crystal, symmetry, system, functional, remark, reduction of the lattice thermal conductivity at 300 K [%], added thermal resistivity at 300 K [m K/kW]
beta-gallia, "C2/m, #12", "Nb atom occupying a Ga lattice site, Ga(oct) site, q = +1, 1 unpaired electron, phonon scattering by free carriers omitted, 1×10^20 cm^-3 defects, orientation-averaged", PBEsol (partly with r2SCAN force constants) + T-matrix and Boltzmann transport, "the same calculation in r2SCAN missed its lab check on dopants that give free carriers; the defect's scattering is probably a little low; leaves out scattering by the defect's spin or reorientation; probably a little high, from the phonon mesh", 8.6, 5.6
zinc-blende GaSb, F-43m, "W on Ga's site, charge +1, 2 unpaired electrons, no free-carrier scattering, 1e20 defects/cm³", PBEsol (partly with r2SCAN force constants) + T-matrix and Boltzmann transport, the same calculation in r2SCAN missed its lab check on dopants that give free carriers; the defect's scattering is probably a little low; leaves out scattering by the defect's spin or reorientation; the host's gap nearly or wholly closes in this functional, 52, 36
ZnInGaO₄ (IGZO), "R3m, #160", "Ag atom occupying a Zn lattice site, ordered structure, charge state +1, phonon-carrier scattering neglected, defect concentration 1×10²⁰ cm⁻³, directionally averaged", PBEsol (partly with r2SCAN force constants) + T-matrix and Boltzmann transport, "the same calculation in r2SCAN missed its lab check on dopants that give free carriers; the defect's scattering is probably a little low; the real, disordered material conducts heat much less well; probably a little high, from the phonon mesh", 22, 13
4H-SiC, P63mc, "Mo on Si's site, 4H polytype, quasi-cubic (k) Si site, charge +1, 1 unpaired electron, no free-carrier scattering, 1e20 defects/cm³, averaged over directions", r2SCAN + T-matrix and Boltzmann transport, "this method missed its lab check on dopants that give free carriers; the defect's scattering is probably a little low; leaves out scattering by the defect's spin or reorientation; rough, as its electronic state depends on the k-points", 63, 3.9
diamond-cubic germanium, -, "substitutional Cr, defect conc. 1E20/cm³, zero charge, 2 unpaired e⁻", HSE06 (partly with r2SCAN force constants) + T-matrix and Boltzmann transport, "the same calculation in r2SCAN missed its lab check; leaves out scattering by the defect's spin or reorientation; from a small supercell, whose images affect the defect strongly", 42, 11
C (carbon), "Fd-3m, #227", "Cu interstitial defect, 1 × 10²⁰ cm⁻³ neutral defects, each with 1 unpaired spin", r2SCAN + T-matrix and Boltzmann transport, "this method missed its lab check; leaves out scattering by the defect's spin or reorientation; rough, as its electronic state depends on the k-points; rough, as an atom is too loosely held to be harmonic; the force constants are rough", 83, 2.0
wurtzite GaN, P63mc, "interstitial Cl, charge +1, no free-carrier scattering, 1e20 defects/cm³, averaged over directions", r2SCAN + T-matrix and Boltzmann transport, this method missed its lab check on dopants that give free carriers; the defect's scattering is probably a little low, 71, 10
alpha-aluminium oxide, "R-3c, #167", "Ta atom occupying an Al lattice site, neutral charge state, spin moment 2 μB, defect density 1×10²⁰ cm⁻³, orientationally averaged", HSE06 (partly with r2SCAN force constants) + T-matrix and Boltzmann transport, the same calculation in r2SCAN missed its lab check; leaves out scattering by the defect's spin or reorientation; may not be converged in the phonon mesh; the force constants are rough, 36, 15